DFT results

Crystal, Space group, System, Method, Remark, Surface energy σ [J m⁻²]
tetragonal IrB(100) slab, P4/nmm, 8.5 Å film, DFT-PBEsol, -, 2.66
tetragonal Sc₆C₂Bi₃(101) slab, I4/mmm, 8.7 Å film, DFT (LDA), doubtful: it includes the strain energy of another functional's geometry, 1.14
rhombohedral ThNF(10-10) slab, R-3m, 4.6 Å film, r2SCAN+SOC, -, 1.60
Hf3CoGa3, C2/m, "(001) surface, 12.4 Å film", DFT-r2SCAN, -, 2.11
tetragonal Al₂Au₂Sr(100) slab, I4/mmm, 4.3 Å film, DFT-PBEsol, -, 1.15
β-SrHN(010) slab, -, 5.8 Å film, DFT-HSE06, doubtful: it includes the strain energy of another functional's geometry, 0.87
monoclinic Ni₂Ir₈V(100) slab, C2/m, 19.5 Å film, DFT-HSE06, doubtful: it includes the strain energy of another functional's geometry, 2.77
Fe3Si, P63/mmc, "(0001) surface, 4.1 Å film", DFT-r2SCAN, doubtful, 1.92
Mg3ZnO4, Imm2, "(100) surface, 3.5 Å film", mBEEF, doubtful: it includes the strain energy of another functional's geometry, 1.19
tetragonal RuZr₄(100) slab, I4/m, 11.7 Å film, r2SCAN+SOC, doubtful: it includes the strain energy of another functional's geometry, 2.01
monoclinic Ni₃Ru₄(001) slab, C2/m, 7.6 Å film, DFT-PBEsol, -, 2.91
monoclinic Cd₅S₂Se₂Te(010) slab, Cm, 4.3 Å film, PET-OMAD-S (machine-learned potential), -, 0.28
trigonal Cu₂AgCo₃(11-20) slab, P3m1, 5.1 Å film, DFT-r2SCAN, -, 1.72
monoclinic GaCdAgTe₃(010) slab, Cm, 6.7 Å film, DFT-HSE06, -, 0.23
cubic CeCs₂I₆(111) slab, Fm-3m, 13.6 Å film, DFT-r2SCAN, doubtful: it includes the strain energy of another functional's geometry, 0.05
monoclinic Ag₂Ca₄Sr(001) slab, P2₁/m, 8.2 Å film, DFT-PBEsol, -, 0.55
tetragonal RbCl₂(100) slab, I4/mmm, 11.2 Å film, DFT-HSE06, -, 0.24
V4In2CN, P-3m1, "(10-10) surface, 5.2 Å film", DFT-PBEsol, -, 2.53
orthorhombic Zn₃PtCa(110) slab, Cmcm, 20.5 Å film, SOGGA, doubtful: it includes the strain energy of another functional's geometry, 1.12
tetragonal In₄RbI₅(110) slab, I4/m, 7.7 Å film, DFT-HSE06, -, 0.07
rhombohedral Au₂Pd(11-20) slab, R-3m, 5.7 Å film, DFT-r2SCAN, -, 1.31
tetragonal Pt₈W(001) slab, I4/mmm, 5.8 Å film, WC, doubtful: it includes the strain energy of another functional's geometry, 2.72
trigonal Ti₄CP₂N(11-20) slab, P-3m1, 6.3 Å film, HSEsol, doubtful: it includes the strain energy of another functional's geometry, 2.48
tetragonal Ti₂Si(100) slab, I4/mcm, 6.1 Å film, HSE12s, doubtful: it includes the strain energy of another functional's geometry, 2.98